DFT results

crystal & case & theory & remark & initial-state Ga 1s core-level shift (CLS) from the mean Ga binding energy in the defect-free film [eV] & Ga 1s BE shift (initial state only, same atom, defective minus pristine) [eV] \\
\hline
amorphous InGaZnO$_{4}$ quenched at 3 K/ps & Ga atom (with a share of the trapped electrons; neighbours O at 1.86, 1.89 and 1.92 Å; nearest metal Zn at 2.69 Å; 1.62 Å from the defect) at an O vacancy (charge 0; the missing O was bonded to 1 Ga and 3 Zn; nearest metals Ga at 1.6 Å, Zn at 1.8 Å, Zn at 1.8 Å, Zn at 3.1 Å and Ga at 3.4 Å) & r²SCAN & not checked against measurements; a learned potential made the glass; with the core hole its sign may differ & 0.03 & 0.28 \\
amorphous In-Ga-Zn oxide (In:Ga:Zn = 1:4:1) & Ga atom (bonded to 5 O; 2.39 Å from the defect) at an O vacancy holding two H (charge 0; as two H on metals; the missing O was bonded to 3 Ga; nearest metals Ga at 1.8 Å, Ga at 2.0 Å, Ga at 2.4 Å, Ga at 2.8 Å and Zn at 3.2 Å) & r²SCAN & not checked against measurements; a learned potential made the glass; with the core hole its sign may differ & 0.20 & 0.16 \\
a-InGaZnO (In:Ga:Zn = 1:3:2) & Ga atom (bonded to 4 O; 3.54 Å from the defect) at interstitial H (charge -1; as a hydroxyl; nearest metals Ga at 2.4 Å, Zn at 2.6 Å, In at 3.0 Å, Ga at 3.1 Å and Zn at 3.3 Å) & r²SCAN & not checked against measurements; a learned potential made the glass; metals trap two of the electrons, and in HSE06 such forms are almost never as stable as charge +1; includes a lasting rearrangement of the glass; without the cell's charged background, about 0.2 eV higher per unit of positive charge; with the core hole its sign may differ & -0.18 & 0.12 \\
non-crystalline In-Ga oxide of metal composition In:Ga = 1:1 & Ga atom (bonded to 4 O; 3.23 Å from the defect) at interstitial H (charge -1; as a hydroxyl; nearest metals Ga at 2.4 Å, Ga at 2.4 Å, Ga at 2.6 Å, In at 2.9 Å and In at 3.1 Å) & r²SCAN & not checked against measurements; a learned potential made the glass; it may ionize in a larger cell; metals trap two of the electrons, and in HSE06 such forms are almost never as stable as charge +1; includes a lasting rearrangement of the glass; without the cell's charged background, about 0.2 eV higher per unit of positive charge; with the core hole its sign may differ & 0.23 & 0.29 \\
non-crystalline Ga-Zn oxide of metal composition Ga:Zn = 5:1 & Ga atom (bonded to 6 O; to 5 O without the defect; 3.56 Å from the defect) at interstitial H (charge -1; as H on metal; nearest metals Ga at 1.5 Å, Ga at 2.0 Å, Ga at 3.2 Å, Zn at 3.3 Å and Ga at 3.6 Å) & r²SCAN & not checked against measurements; a learned potential made the glass; usually not the lowest form at this charge; includes a lasting rearrangement of the glass; without the cell's charged background, about 0.2 eV higher per unit of positive charge; with the core hole its sign may differ & -0.16 & -0.55 \\
amorphous In-Ga oxide (In:Ga = 1:5) & Ga atom (bonded to 4 O; 3.02 Å from the defect) at interstitial H (charge +1; as a hydroxyl; nearest metals In at 2.4 Å, Ga at 2.5 Å, In at 2.6 Å, Ga at 3.0 Å and Ga at 3.4 Å) & r²SCAN & not checked against measurements; a learned potential made the glass; without the cell's charged background, about 0.2 eV higher per unit of positive charge; with the core hole its sign may differ & 0.20 & 0.01 \\
amorphous In-Ga oxide (In:Ga = 1:2) & Ga atom (neighbours O at 1.89, 1.91 and 2.02 Å; H at 1.79 Å; nearest metal In at 2.79 Å; 1.54 Å from the defect) at an O vacancy holding one H (charge -1; as H on metal; the missing O was bonded to 2 In and 1 Ga; nearest metals Ga at 1.5 Å, In at 2.0 Å, In at 2.4 Å, Ga at 3.0 Å and Ga at 3.4 Å) & r²SCAN & not checked against measurements; a learned potential made the glass; metals trap two of the electrons, and in HSE06 such forms are almost never as stable as charge +1; without the cell's charged background, about 0.2 eV higher per unit of positive charge; with the core hole its sign may differ & 0.13 & 0.20 \\
amorphous In-Ga-Zn oxide (In:Ga:Zn = 3:1:2) & Ga atom (bonded to 4 O; 3.28 Å from the defect) at interstitial H (charge -1; as H on metal; nearest metals Zn at 1.7 Å, In at 1.9 Å, In at 2.8 Å, Zn at 3.0 Å and Zn at 3.2 Å) & r²SCAN & not checked against measurements; a learned potential made the glass; usually not the lowest form at this charge; includes a lasting rearrangement of the glass; without the cell's charged background, about 0.2 eV higher per unit of positive charge; with the core hole its sign may differ & 0.29 & -0.02 \\
a-InGaZnO (In:Ga:Zn = 2:1:1) & Ga atom (bonded to 5 O; 3.77 Å from the defect) at an O vacancy holding one H (charge +1; as H on metal; the missing O was bonded to 3 In and 1 Zn; nearest metals In at 1.9 Å, In at 2.2 Å, In at 2.3 Å, Ga at 3.5 Å and Zn at 3.5 Å) & r²SCAN & not checked against measurements; a learned potential made the glass; includes a lasting rearrangement of the glass; without the cell's charged background, about 0.2 eV higher per unit of positive charge; with the core hole its sign may differ & 0.29 & 0.07 \\
Ga$_{2}$O$_{3}$ in the amorphous state & Ga atom (bonded to 5 O; 2.77 Å from the defect) at interstitial H (charge +1; as a hydroxyl; nearest metals Ga at 2.3 Å, Ga at 2.4 Å, Ga at 2.4 Å, Ga at 2.8 Å and Ga at 3.0 Å) & r²SCAN & not checked against measurements; a learned potential made the glass; without the cell's charged background, about 0.2 eV higher per unit of positive charge; with the core hole its sign may differ & -0.12 & 0.16 \\
amorphous In-Ga-Zn oxide (In:Ga:Zn = 4:1:1) & Ga atom (neighbours O at 1.89, 1.96, 1.96 and 1.99 Å; H at 1.62 Å; nearest metal In at 3.21 Å; 1.62 Å from the defect) at an O vacancy holding two H (charge 0; as two H on metals; the missing O was bonded to 3 In and 1 Ga; nearest metals In at 2.2 Å, In at 2.2 Å, In at 2.2 Å, Ga at 2.3 Å and In at 3.1 Å) & r²SCAN & not checked against measurements; a learned potential made the glass; with the core hole its sign may differ & -0.09 & -0.36 \\
non-crystalline Ga-Zn oxide of metal composition Ga:Zn = 1:1 & Ga atom (bonded to 4 O; 2.96 Å from the defect) at interstitial H (charge -1; as H on metal; nearest metals Ga at 1.6 Å, Ga at 2.2 Å, Ga at 3.0 Å, Zn at 3.1 Å and Zn at 3.3 Å) & r²SCAN & not checked against measurements; a learned potential made the glass; usually not the lowest form at this charge; without the cell's charged background, about 0.2 eV higher per unit of positive charge; with the core hole its sign may differ & -0.38 & -0.45 \\
amorphous In-Ga-Zn oxide (In:Ga:Zn = 2:2:1) & Ga atom (bonded to 4 O; 3.46 Å from the defect) at interstitial H (charge +1; as a hydroxyl; nearest metals Zn at 2.4 Å, Zn at 2.4 Å, In at 2.7 Å, In at 3.4 Å and Ga at 3.5 Å) & r²SCAN & not checked against measurements; a learned potential made the glass; without the cell's charged background, about 0.2 eV higher per unit of positive charge; with the core hole its sign may differ & -0.13 & 0.10 \\
non-crystalline Ga-Zn oxide of metal composition Ga:Zn = 2:1 & Ga atom (neighbours O at 1.82, 1.88 and 1.94 Å; H at 1.58 Å; nearest metal Zn at 2.88 Å; 1.58 Å from the defect) at interstitial H (charge -1; as H on metal; nearest metals Ga at 1.6 Å, Ga at 1.9 Å, Ga at 2.6 Å, Zn at 2.7 Å and Zn at 3.2 Å) & r²SCAN & not checked against measurements; a learned potential made the glass; usually not the lowest form at this charge; without the cell's charged background, about 0.2 eV higher per unit of positive charge; with the core hole its sign may differ & 0.41 & 0.34 \\
a-InGaZnO (In:Ga:Zn = 2:3:1) & Ga atom (bonded to 5 O; 2.37 Å from the defect) at interstitial H (charge +1; as a hydroxyl; nearest metals Ga at 2.4 Å, Ga at 2.7 Å, In at 2.7 Å, Zn at 2.8 Å and Ga at 2.9 Å) & r²SCAN & not checked against measurements; a learned potential made the glass; without the cell's charged background, about 0.2 eV higher per unit of positive charge; with the core hole its sign may differ & -0.23 & 0.24 \\
a-InGaZnO (In:Ga:Zn = 1:2:1) & Ga atom (bonded to 4 O; 3.52 Å from the defect) at an O vacancy holding one H (charge +1; as H on metal; the missing O was bonded to 1 In, 1 Ga and 1 Zn; nearest metals Ga at 1.7 Å, Zn at 1.9 Å, In at 2.9 Å, Zn at 3.5 Å and Ga at 3.5 Å) & r²SCAN & not checked against measurements; a learned potential made the glass; includes a lasting rearrangement of the glass; without the cell's charged background, about 0.2 eV higher per unit of positive charge; with the core hole its sign may differ & -0.13 & -0.23 \\
non-crystalline In-Ga oxide of metal composition In:Ga = 3:1 & Ga atom (bonded to 5 O; 2.75 Å from the defect) at an O vacancy (charge +2; the missing O was bonded to 1 In and 2 Ga; nearest metals Ga at 2.1 Å, In at 2.3 Å, Ga at 2.8 Å, In at 3.4 Å and Ga at 3.4 Å) & r²SCAN & not checked against measurements; a learned potential made the glass; includes a lasting rearrangement of the glass; without the cell's charged background, about 0.2 eV higher per unit of positive charge; with the core hole its sign may differ & -0.06 & 0.26 \\
a-InGaZnO (In:Ga:Zn = 1:1:2) & Ga atom (bonded to 4 O; 3.17 Å from the defect) at an O vacancy holding one H (charge +1; as H on metal; the missing O was bonded to 2 Ga and 1 Zn; nearest metals Ga at 1.8 Å, Ga at 2.1 Å, Ga at 3.2 Å, Zn at 3.4 Å and Zn at 3.4 Å) & r²SCAN & not checked against measurements; a learned potential made the glass; includes a lasting rearrangement of the glass; without the cell's charged background, about 0.2 eV higher per unit of positive charge; with the core hole its sign may differ & -0.33 & 0.16 \\
non-crystalline In-Ga oxide of metal composition In:Ga = 2:1 & Ga atom (bonded to 5 O; 2.84 Å from the defect) at interstitial H (charge -1; as a hydroxyl; nearest metals In at 2.4 Å, In at 2.5 Å, In at 2.6 Å, Ga at 2.8 Å and In at 3.1 Å) & r²SCAN & not checked against measurements; a learned potential made the glass; the structure isn't a minimum in HSE06; it may ionize in a larger cell; metals trap two of the electrons, and in HSE06 such forms are almost never as stable as charge +1; without the cell's charged background, about 0.2 eV higher per unit of positive charge; with the core hole its sign may differ & -0.21 & -0.01 \\
amorphous In-Ga-Zn oxide (In:Ga:Zn = 3:2:1) & Ga atom (bonded to 5 O; 2.50 Å from the defect) at an O vacancy holding two H (charge +2; as one H on metal and a hydroxyl; the missing O was bonded to 2 In and 1 Zn; nearest metals In at 1.9 Å, Zn at 2.3 Å, In at 2.6 Å, Ga at 2.9 Å and Ga at 3.3 Å) & r²SCAN & not checked against measurements; a learned potential made the glass; without the cell's charged background, about 0.2 eV higher per unit of positive charge; with the core hole its sign may differ & 0.47 & 0.62 \\